Computed values

At the LDA level, a neutral Ni vacancy in MgScNi (P4/mmm) (24-atom cell) shows an electronic density of states near the Fermi level (within about 0.4 eV) of 0.700 states/eV per atom.
At the r2SCAN level, W<sub>Ti</sub> in tetragonal AuVTi<sub>2</sub> (P4<sub>2</sub>/mmc) (substitution level 1/16) shows an electronic density of states near the Fermi level (within about 0.4 eV) of 0.991 states/eV per atom.
At the r2SCAN+rVV10 level, cubic Al<sub>8</sub>RhNi<sub>7</sub> (Fd-3m) (large pair separation) shows an electronic density of states near the Fermi level (within about 0.4 eV) of 0.430 states/eV per atom.
According to r2SCAN+SOC, Sb<sub>Mo</sub> in WC-type molybdenum mononitride (with 5.56% antimony) has an electronic density of states near the Fermi level (within about 0.4 eV) of 0.524 states/eV per atom.
At the HSE06 level, Zn<sub>Ga</sub> in hexagonal GaNiHf (P-62m) (substitution level 1/9) shows an electronic density of states near the Fermi level (within about 0.4 eV) of 0.279 states/eV per atom.
According to r2SCAN+SOC, Va<sub>C</sub> (q = 0) (site 6 of 6) in trigonal TiSi<sub>4</sub>TaC<sub>6</sub> (P3m1) (48 atoms/cell) has an electronic density of states near the Fermi level (within about 0.4 eV) of 0.162 states/eV per atom.
According to r2SCAN, HfPdCu (P4/nmm) has an electronic density of states near the Fermi level (within about 0.4 eV) of 0.312 states/eV per atom.
At the PBEsol level, rhombohedral Al<sub>4</sub>Rh<sub>3</sub> (R-3m) shows an electronic density of states near the Fermi level (within about 0.4 eV) of 0.421 states/eV per atom.
According to r2SCAN+SOC, L12 Co<sub>3</sub>V has an electronic density of states near the Fermi level (within about 0.4 eV) of 0.817 states/eV per atom.
At the r2SCAN+SOC level, Sr<sub>Ba</sub> in tetragonal GaIrBa<sub>2</sub>N (P4/mmm) (substitution level 1/12) shows an electronic density of states near the Fermi level (within about 0.4 eV) of 0.582 states/eV per atom.
At the r2SCAN level, Va<sub>Pd</sub> (q = 0) (site 4 of 4) in tetragonal In<sub>2</sub>CuPd<sub>9</sub> (P4/mmm) (24 atoms/cell) shows an electronic density of states near the Fermi level (within about 0.4 eV) of 0.731 states/eV per atom.
According to PBEsol, Va<sub>Au</sub> (q = 0) (site 4 of 4) in trigonal Sn<sub>3</sub>Ga<sub>3</sub>Au<sub>4</sub> (P3m1) (40 atoms/cell) has an electronic density of states near the Fermi level (within about 0.4 eV) of 0.360 states/eV per atom.
According to PBEsol, Sn<sub>Ga</sub> in rhombohedral AlGa<sub>2</sub>La<sub>4</sub> (R-3m) (substitution level 1/8) has an electronic density of states near the Fermi level (within about 0.4 eV) of 0.907 states/eV per atom.
At the PBEsol level, hexagonal In<sub>6</sub>SrBa<sub>4</sub> (P-6m2) shows an electronic density of states near the Fermi level (within about 0.4 eV) of 0.700 states/eV per atom.
According to r2SCAN, O<sub>i</sub> (q = 0) in cubic GaTiSr<sub>2</sub>O<sub>6</sub> (Fm-3m) (30 atoms/cell) (remark: doubtful: the average over energy may be far from the value at the Fermi level itself, and can even change the other way) has an electronic density of states near the Fermi level (within about 0.4 eV) of 0.356 states/eV per atom.
At the LDA level, Va<sub>In</sub> (q = 0) in cubic InZr<sub>7</sub> (Fm-3m) (32 atoms/cell) shows an electronic density of states near the Fermi level (within about 0.4 eV) of 1.462 states/eV per atom.
According to HSE06, Zr at the Am position in americium monoantimonide (AmSb) (No. 166) (1 in 14) has an electronic density of states near the Fermi level (within about 0.4 eV) of 0.498 states/eV per atom, a DOS spin polarization near E<sub>F</sub> of 18.51 %, a total spin moment m<sub>s</sub> of the cell of 6.998 μB and a largest atomic spin magnetic moment of 6.444 μB.
According to HISS, epsilon-Al<sub>8</sub>Fe<sub>5</sub> has an electronic density of states near the Fermi level (within about 0.4 eV) of 0.255 states/eV per atom, a DOS spin polarization near E<sub>F</sub> of 5.75 % and a largest atomic spin magnetic moment of 2.890 μB.
According to HSE06, monoclinic Sn<sub>5</sub>Pd<sub>2</sub>Mg<sub>4</sub> (P2/m) has an electronic density of states near the Fermi level (within about 0.4 eV) of 0.323 states/eV per atom.
According to rVV10, hexagonal SnMo<sub>2</sub>WS<sub>8</sub> (P-6m2) has an electronic density of states near the Fermi level (within about 0.4 eV) of 0.084 states/eV per atom.
At the r2SCAN level, Mo<sub>Hf</sub> (q = 0) (site 2 of 2) in triclinic MoTa<sub>5</sub>Hf<sub>2</sub>C<sub>6</sub> (P1) (28 atoms/cell) shows an electronic density of states near the Fermi level (within about 0.4 eV) of 0.331 states/eV per atom.
According to r2SCAN+SOC, Pt2In3 (P-3m1) has an electronic density of states near the Fermi level (within about 0.4 eV) of 0.217 states/eV per atom.
According to LDA, Sn<sub>Al</sub> in tetragonal AlY<sub>2</sub>Mg (P4/mmm) (substitution level 1/8) has an electronic density of states near the Fermi level (within about 0.4 eV) of 0.708 states/eV per atom.
According to r2SCAN, Cd<sub>Ag</sub> in trigonal Zn<sub>7</sub>Ag<sub>2</sub> (P-31m) (substitution level 1/6) has an electronic density of states near the Fermi level (within about 0.4 eV) of 0.300 states/eV per atom.